DFT results

the calcium bismuth iodide Ca₂BiI (space group R3̄m) (same cell size and shape as Sr₂BiI) was studied in GW (G₀W₀@HSE06), where its computed band gap equals 2.01 eV.

Within HSE06+D3(BJ), Hf3VTe8 (space group R-3m) is found to have a computed band gap of 0.00 eV.

Within r²SCAN, the magnesium cadmium zinc sulfide MgCd₃Zn₂S₆ (space group P3m1) (biaxially strained by -2% in the (112̄0) plane) is found to have a computed band gap of 1.92 eV.

Within HSE12, the copper cadmium gallium sulfide CuCdGaS₃ (space group Cm) is found to have a computed band gap of 1.79 eV.